SnPbSi2O8 in #12 / DFT (r2SCAN) (remark: without LO-TO splitting) / highest-frequency Γ mode without LO–TO splitting 827 1/cm
Rh3Pd3Zn3InGa2 in #35, 8 GPa / DFT (PBEsol) (remark: without LO-TO splitting) / highest-frequency Γ mode without LO–TO splitting 260 1/cm
HfGe3O8 in Cmmm / DFT (r2SCAN) (remark: without LO-TO splitting) / highest-frequency Γ mode without LO–TO splitting 856 1/cm
ordered In0.25Ga0.75P0.75As0.25 in #38, under uniaxial strain of +1% in the [001] direction / hybrid DFT (HSE06) (remark: without LO-TO splitting) / highest-frequency Γ mode without LO–TO splitting 364 1/cm
TaRuRh2 in #123 / HISS (remark: without LO-TO splitting) / highest-frequency Γ mode without LO–TO splitting 245 1/cm
Fe3Al2Sn in #164 / DFT (r2SCAN) (remark: without LO-TO splitting) / highest-frequency Γ mode without LO–TO splitting 303 1/cm
Ti6Ga2C in P4/mmm, +1% uniaxial strain along [001] / DFT (PBEsol) (remark: without LO-TO splitting) / highest-frequency Γ mode without LO–TO splitting 732 1/cm
RbGeSbBr6 in #149, under uniaxial strain of +1% in the [0001] direction / DFT (PBEsol) (remark: without LO-TO splitting) / highest-frequency Γ mode without LO–TO splitting 191 1/cm
tungsten digermanide in #139, -1% biaxial strain parallel to (001) / DFT (PBEsol) (remark: without LO-TO splitting) / highest-frequency Γ mode without LO–TO splitting 269 1/cm
ordered Sc0.75In0.25N in #221, 1.5 GPa / DFT (PBEsol) (remark: without LO-TO splitting) / highest-frequency Γ mode without LO–TO splitting 536 1/cm
Mo2RuIr5Al4 in #139, under uniaxial strain of -1.6% in the [100] direction / DFT (r2SCAN) (remark: without LO-TO splitting) / highest-frequency Γ mode without LO–TO splitting 398 1/cm
Pb5Si2C in #35 / optB88-vdW (remark: without LO-TO splitting) / highest-frequency Γ mode without LO–TO splitting 929 1/cm
ordered InAs0.75P0.25 in #8 / DFT (PBEsol) (remark: without LO-TO splitting) / highest-frequency Γ mode without LO–TO splitting 299 1/cm
η-AuSn4 in #68, [001] axis strained by +1.6%, remaining dimensions unchanged / DFT (r2SCAN) (remark: without LO-TO splitting) / highest-frequency Γ mode without LO–TO splitting 130 1/cm
titanium ditelluride in #194 / r²SCAN+rVV10 (remark: without LO-TO splitting) / highest-frequency Γ mode without LO–TO splitting 279 1/cm
brookite (titanium dioxide) / DFT (r2SCAN) (remark: without LO-TO splitting) / highest-frequency Γ mode without LO–TO splitting 861 1/cm [observed: TiO2 (rutile, P42/mnm): highest zone-centre phonon = 826 cm⁻¹ (B2g, highest Raman-active mode)]
BaPAs in #11 / hybrid DFT (HSE06) (remark: without LO-TO splitting) / highest-frequency Γ mode without LO–TO splitting 410 1/cm
MgRhZn in #6 / DFT (PBEsol) (remark: without LO-TO splitting) / highest-frequency Γ mode without LO–TO splitting 321 1/cm
AsFCl2 in Cm, at 3 GPa / r²SCAN+D3(BJ) (remark: without LO-TO splitting) / highest-frequency Γ mode without LO–TO splitting 554 1/cm
ordered Mg0.2Hg0.8Te in #160 / DFT (r2SCAN) (remark: without LO-TO splitting) / highest-frequency Γ mode without LO–TO splitting 253 1/cm
BaZn2Al in #166 / DFT-LDA (remark: without LO-TO splitting) / highest-frequency Γ mode without LO–TO splitting 327 1/cm
Li2SiTeO6 in #146 / DFT (r2SCAN) (remark: without LO-TO splitting) / highest-frequency Γ mode without LO–TO splitting 742 1/cm
Sc6YInO12 in #148, cell parameters taken from Sc6YGaO12 / DFT (PBEsol) (remark: without LO-TO splitting) / highest-frequency Γ mode without LO–TO splitting 673 1/cm
CaPbSe2 in #123 / DFT (r2SCAN) (remark: without LO-TO splitting) / highest-frequency Γ mode without LO–TO splitting 160 1/cm